r2SCAN+rVV10 with HSE06 band edges gives Cl on S's site in r-BS (R-3m) (in the growth that favours it most) a formation energy (charge +1, Fermi level at VBM) of 1.66 eV, a formation energy (charge 0, Fermi level at VBM) of 3.22 eV and a formation energy (charge -1, Fermi level at VBM) of 6.08 eV.